Computed values

HSE06 run on Al2PSb(11-20) surface (R3m, No. 160), 6.2 Å film finished: calculated band gap = 0.53 eV